[r2SCAN on HSE06 geometries] 4H-SiC [P63mc], Cl on C's site next to Ti on Si's site, 4H polytype, charge +2, spin 1/2, on the quasi-cubic site of C and the quasi-cubic site of Si, about Cs symmetry, nucleus: C with 3 Si at 1.83 to 1.88 Å and 1 Ti at 1.96 Å, 1.96 Å from the atom with the most spin (remark: in a test radical the isotropic part was over 25% off the all-electron value): isotropic ¹³C hyperfine coupling constant = -10.1 MHz, dipolar part of the ¹³C hyperfine interaction, (A∥ − A_iso)/2 = 0.49 MHz
[DD-PBE0 on HSE06 geometries] C (carbon) [#227], Cd_C defect, charge +1, spin 3/2, about Td symmetry, nucleus: C with 4 C at 1.49 to 1.56 Å, 1.49 Å from the atom with the most spin, mean of 12 alike: isotropic ¹³C hyperfine coupling constant = -5.20 MHz, dipolar part of the ¹³C hyperfine interaction, (A∥ − A_iso)/2 = 0.81 MHz, net spin within the atom's Voronoi cell = 0.011 electrons